DFT results

r2SCAN+rVV10 run on amorphous Si2N2O functionalized with NH2 at 1.7/nm², OH at 3.4/nm² and NH at 3.4/nm², reaction N-H* + SiCl4 → N-SiCl3* + HCl, surface cell area 1.18 nm² (remark: its edge-sharing tetrahedra may be unusually reactive; one patch of a glass that a learned potential made; the slab has a lower form) finished: length of the new Si-N bond in the product = 1.68 angstrom
HSE06 on r2SCAN+rVV10 geometries run on HfO2, polar orthorhombic phase (Pca21), epitaxially strained to the (111) plane of the polar phase at +3% biaxial strain, in its own lowest-energy orientation (remark: not checked against measurements) finished: ΔE relative to the polar Pca2_1 film = 0.0 meV per formula unit
PBEsol on HSE06 geometries run on SiO2 on Si(001) (model 2), model's 7 Si atoms bonded to two O and two Si in the Si in a stack (remark: atoms' shifts narrowly missed their lab check; one small model of the interface; the frozen core made Si's shifts 12% too large in test molecules) finished: average initial-state Si 2p core-level binding energy shift with respect to the mean line position within the silicon = 0.95 eV, minimum initial-state Si 2p core-level shift relative to the mean line inside the Si = 0.76 eV, upper end of the range of initial-state Si 2p BE shifts from the mean line inside the Si = 1.22 eV
r2SCAN meta-GGA run on tetragonal Nb4N3 (I4/mmm, no. 139), interstitial copper (Cu(i)) diffusion finished: Bader charge of Cu in the lowest-energy configuration = -1.06 e, Cu magnetic moment in the lowest-energy configuration = 0.0 μB, relaxation volume Ω_rel of the lowest-energy state = 11.0 Å^3, minimum Cu-Nb distance in the ground state = 2.32 angstrom
RPBE ΔSCF on r2SCAN+rVV10 geometries run on bare Cu(111), O atom (bonded to C and Si) of intact adsorbed Si(nPr)(OMe)3, coverage 0.67 per nm² (remark: its lab check passed, but had no case like this) finished: binding energy of the O 1s photoemission line (zero at the Fermi level, calibrated using one measured line) = 532.91 eV
rev-vdW-DF2 run on SiH2I2 adsorbed on Ir(111), with a quarter layer of O in fcc hollows (2×2), coverage 0.98 per nm², intact (remark: not checked against measurements; at best metastable, as a reacted form is lower in r2SCAN+rVV10) finished: adsorption energy, defined as E(adsorbate/surface) − E(surface) − E(free adsorbate) = -1.21 eV
r2SCAN+rVV10 run on a shorted capacitor of wurtzite Al0.75Sc0.25N (0001) between W(110) electrodes, 8 cation planes thick, ordered alloy with zigzag chains of the rarer cation, bcc W strained to fit the film, abrupt single-domain model (remark: not checked against measurements; the electrode is strained by up to 6.7%) finished: E_z in the film (+z along the out-of-plane polarization) = 5.1 MV/cm
HSE06 (relaxed in HSE06) + transition-state theory with r2SCAN prefactors run on interstitial H2 in amorphous In-Zn-O (In:Zn = 1:3), average over sites adjacent to voids (remark: a learned potential made the glass; not checked against measurements) finished: log₁₀(k/s⁻¹), H2 to M–H + hydroxyl via the lowest barrier, charge state 0, 100 °C = 8.1, log₁₀(k/s⁻¹), H2 to M–H + hydroxyl via the lowest barrier, charge state 0, 250 °C = 9.3, log₁₀(k/s⁻¹), H2 to M–H + hydroxyl via the lowest barrier, charge state 0, 400 °C = 9.9
LDA on r2SCAN+rVV10 geometries run on P4mm BaTiO3(001) slab between two SrO-terminated SrRuO3(001) electrodes held at the same potential, t_FE = 17 cation layers, TiO2-terminated, film strain ε_xx = ε_yy = -3%, cubic perovskite SrRuO3 strained to the FE lattice, sharp interfaces, single domain (remark: the same calculation in HSE06 missed its lab check; sensitive to spin; carriers spilled into the film in r2SCAN+rVV10, so barriers and fields reflect a pinned band edge, not the interface) finished: electron Schottky barrier height with polarization pointing away from the interface = 1.04 eV, n-type Schottky barrier with polarisation pointing towards the interface = -0.24 eV, depth of the valence-band maximum below the electrode Fermi level (P away from the interface) = 0.78 eV, hole injection barrier at the electrode to which the polarization points = 2.05 eV
r2SCAN ΔSCF on r2SCAN+rVV10 geometries run on bare Mo(110) slab, C atom (bonded to H, 2 C and Mo, and to 2 Mo of the surface) of intact adsorbed Mo(C6H6)2, coverage = 0.89/nm2 (remark: not checked against measurements; partly dissociated, with a bond stretched by over 18%; at best metastable, as a reacted form is lower) finished: core-level C 1s binding-energy shift (relative to C bonded to H, 2 C and Mo in gaseous Mo(C6H6)2, after adding the adsorbate-free surface's work function) = -0.40 eV, initial-state part of the C 1s shift (relative to C bonded to H, 2 C and Mo in gaseous Mo(C6H6)2, after adding the adsorbate-free surface's work function) = 2.22 eV, final-state (screening) part of the C 1s shift (relative to C bonded to H, 2 C and Mo in gaseous Mo(C6H6)2, after adding the adsorbate-free surface's work function) = -2.62 eV
r2SCAN meta-GGA run on a-InGaZnO (In:Ga:Zn = 3:1:2), O vacancy (charge +1; the missing O was bonded to 2 In, 1 Ga and 1 Zn; nearest metals In at 1.7 Å, In at 1.9 Å, Ga at 2.2 Å, Zn at 3.0 Å and Ga at 3.4 Å) (remark: not checked against measurements; a learned potential made the glass; it may ionize in a larger cell; this form is never the stable one in HSE06) finished: second-moment width √M_2 of the full In, Ga and H ESR hyperfine envelope = 328.6 mT, second-moment width √M_2 of the full In, Ga and H ESR hyperfine envelope omitting the nucleus with the largest share of M_2 = 97.2 mT, fractional spin participation ratio in a supercell of approximately 170 atoms = 0.058
r2SCAN meta-GGA run on amorphous-phase Ga2O3, O atom (bonded to 3 Ga at 1.80 to 2.04 Å), pristine, quenched model 3 (remark: such values missed their lab check; a learned potential made the glass) finished: ¹⁷O quadrupole coupling C_Q (eQV_zz/h) = 5.57 MHz, asymmetry parameter of the nuclear quadrupole interaction = 0.46
r2SCAN+rVV10 run on Ru(EtCp)2 adsorbed on amorphous Si3N4 with 4.3 NH2 and 4.3 NH per nm², molecular adsorption, coverage 0.86 nm⁻² (remark: not checked against measurements; one small patch, and a learned potential made the glass; the surface is metastable, as it has a lower form) finished: adsorption energy, defined as E(adsorbate/surface) − E(surface) − E(free adsorbate) = -0.92 eV
DD-PBE0 on r2SCAN geometries run on Y interstitial in a-Si4O5N2, Fermi energy at midgap (remark: not checked against measurements; a learned potential made the glass) finished: thermodynamically stable charge state = 1 e
scalar-relativistic PBE0 run on isolated Ge⁰–Nb⁰ atom pair, zero of energy at infinitely separated atoms, lowest electronic state obtained (remark: not checked against measurements) finished: interaction potential at an internuclear distance of 0.3 Å = 8334.4 eV, interaction potential at an internuclear distance of 0.35 Å = 5620.0 eV, interaction potential at an internuclear distance of 0.4 Å = 3885.3 eV, interaction potential at an internuclear distance of 0.45 Å = 2783.7 eV, interaction potential at an internuclear distance of 0.5 Å = 2060.4 eV, interaction potential at an internuclear distance of 0.6 Å = 1097.4 eV
r2SCAN+rVV10 run on one K atom on free-standing monolayer h-BN with a six-atom hole (one ring) whose 6 rim atoms each carry one H, adatom binding site, substrate supercell of 72 atoms finished: highest occupied eigenvalue aligned to the electrostatic vacuum potential on the atom's side = -2.52 eV, LUMO energy referenced to vacuum at the atom-bearing face = -1.77 eV
HSE06 ΔSCF on r2SCAN geometries run on amorphous In-Ga-O with In:Ga = 1:1, Ga atom (neighbours O at 1.83, 1.87, 1.88, 1.98 and 2.22 Å; nearest metal Ga at 3.09 Å), pristine, quenched model 2 (remark: not checked against measurements; a learned potential made the glass) finished: Ga 2p BE shift vs. mean Ga BE of the defect-free film = -0.14 eV
r2SCAN meta-GGA run on cubic Ta (elemental tantalum) (Im-3m, no. 229), under uniaxial tension along [110], all other stress components relaxed (remark: past the first instability in r2SCAN) finished: volume change at 10% tensile strain = 3.3 %, volume change at 12.5% tensile strain = 4.7 %, volume change at 15% tensile strain = 6.1 %, volume change at 17.5% tensile strain = 7.5 %, volume change at 20% tensile strain = 8.8 %, volume change at 22.5% tensile strain = 10.4 %
scalar-relativistic r2SCAN run on isolated B⁰–W⁰ atom pair, for the lowest state found, signed by the polarity of the tungsten end finished: μ at 0.45 Å separation = 1.30 D, μ at 0.5 Å separation = 1.45 D, μ at 0.6 Å separation = 1.98 D, μ at 0.7 Å separation = 2.53 D, μ at 0.8 Å separation = -0.17 D, μ at 0.9 Å separation = -0.24 D
binary-encounter-Bethe (BEB) theory on Hartree-Fock orbitals with an ωB97M-V threshold run on gaseous SbH2Et, name: ethyldihydridoantimony (remark: not checked against measurements) finished: total cross section for ionization by electron impact at 10 eV = 0.267 Å², total cross section for ionization by electron impact at 12 eV = 0.865 Å², total cross section for ionization by electron impact at 15 eV = 2.31 Å², total cross section for ionization by electron impact at 20 eV = 4.95 Å², total cross section for ionization by electron impact at 30 eV = 8.47 Å², total cross section for ionization by electron impact at 50 eV = 10.8 Å²
DFT (PBEsol) run on monoclinic CrP2 (chromium diphosphide) (C2/m, no. 12), structure optimized with r2SCAN, axes chosen so that a > c > b finished: product of bulk resistivity and electron mean free path ρ_0λ (constant λ, conductivity averaged over directions) = 34.4 ×10⁻¹⁶ Ω m²
rev-vdW-DF2 run on AlH2/Ru(0001) (remark: this method missed its lab check) finished: reaction energy for formation from Al(s) and H2(g) = -1.73 eV
transition-state theory on HSE06-D3(BJ)//r2SCAN+rVV10 run on H/Si(001)-(2×1) surface, reaction Si2Cl6(g) + H* → SiCl3* + SiHCl3(g) (exchange with a surface group; the two bonds swap partners) at a surface Ge atom next to Si, cell area 2.36 nm² (remark: not checked against measurements; a lower path may exist) finished: lg(r/s⁻¹) per vacant site for reaction from the gas phase at 400 °C and 1 Torr = -12.1, lg(r/s⁻¹) per vacant site for reaction from the gas phase at 600 °C and 1 Torr = -9.0, lg(r/s⁻¹) per vacant site for reaction from the gas phase at 800 °C and 1 Torr = -7.0, lg(r/s⁻¹) per vacant site for reaction from the gas phase at 1000 °C and 1 Torr = -5.6, log10 k for the surface reaction of the adsorbed reactant (k in s⁻¹, 400 °C) = -4.3, log10 k for the surface reaction of the adsorbed reactant (k in s⁻¹, 600 °C) = -0.3
ωB97M-V//ωB97X-D3(BJ) run on dissociative electron ionisation of an isolated B(OH)3 molecule into B(OH)2⁺, neutral OH and 2 outgoing electrons (remark: not checked against measurements) finished: thermochemical onset at 0 K = 12.96 eV
harmonic transition-state theory on RPBE//rev-vdW-DF2 run on the reaction Rh(CO)* → Rh* + CO* on Si-terminated MnP-type RhSi(011) (axes b < a < c) finished: base-10 logarithm of the forward reaction rate constant in s⁻¹ at 200 °C = 1.3, base-10 logarithm of the forward reaction rate constant in s⁻¹ at 300 °C = 3.3, base-10 logarithm of the forward reaction rate constant in s⁻¹ at 400 °C = 4.7, log10(k_rev/s⁻¹) at 300 °C, per site at unit coverages = 11.8
scalar-relativistic LDA run on isolated H⁰–Se⁰ atom pair, zero of energy at infinitely separated atoms, lowest electronic state obtained (remark: not checked against measurements) finished: interaction potential at an internuclear distance of 0.05 Å = 6615.0 eV, interaction potential at an internuclear distance of 0.07 Å = 4147.8 eV, interaction potential at an internuclear distance of 0.1 Å = 2435.6 eV, interaction potential at an internuclear distance of 0.125 Å = 1701.6 eV, interaction potential at an internuclear distance of 0.15 Å = 1241.2 eV, interaction potential at an internuclear distance of 0.2 Å = 712.2 eV
r2SCAN+rVV10 run on clean Si(111)-2×2 with adatoms, band of the Si-H stretch of SiH bonded to four Si (one mode per cell) at the reacting site after the step Si2H6(g) → Si2H5* + H* (at an adatom and the nearest rest atom (bare Si and bare Si)), 1.5 nm² surface cell (remark: the product may have lower forms) finished: bond length averaged over the stretching bonds = 1.497 angstrom, bond-projected interatomic force constant in Cartesian coordinates = 15.9 eV/Å²
r2SCAN+rVV10 run on AlCl3 adsorbed on hydroxylated hexagonal La2O3(0001), with 10.0 OH per nm², coverage 0.83 per nm², intact (remark: not checked against measurements; partly dissociated, with a bond stretched by over 18%; one of several forms of this termination; the surface is metastable, as it has a lower form; a bond of the surface opens) finished: adsorption energy relative to ½ Al2Cl6 = -3.35 eV
r2SCAN+rVV10 run on iPrOH adsorbed on bare TiN(100), molecular adsorption, coverage 0.86 nm⁻² finished: net atoms-in-molecules (Bader) charge on the adsorbate = -0.03 e, ΔΦ = -0.43 eV
LAK on r2SCAN geometries run on amorphous-phase InGaZnO4, H atom (neighbours Ga at 1.66 Å (which has 3 O), Zn at 1.96 Å (2 O), Zn at 2.04 Å (4 O); nearest O at 2.66 and 2.67 Å) at an O vacancy holding one H (charge 0; as H on metal; the missing O was bonded to 1 Ga and 2 Zn; nearest metals Zn at 1.9 Å, Ga at 1.9 Å, Zn at 2.2 Å, Ga at 2.8 Å and Zn at 2.9 Å) (remark: a learned potential made the glass; the structure isn't a minimum in HSE06; this form is never the stable one in HSE06) finished: s contribution to the local spin moment in the PAW sphere = 0.012 electrons
rev-vdW-DF2 run on surface reaction NH2N_ads → NH2_ads + N_ads on HfN(100) terminated by both Hf and N atoms (remark: not checked against measurements; the program warned about an electronic state) finished: reaction energy relative to isolated adsorbed species, without coadsorbate interactions = -0.97 eV
optB88-vdW//rev-vdW-DF2 run on CHNC(CH3)NC* dissociation into CH3C(N)NC* and CH* on the Al/Co-terminated CoAl(110) surface (remark: the same calculation in rev-vdW-DF2 missed its lab check) finished: activation energy from the adsorbed reactant = 0.95 eV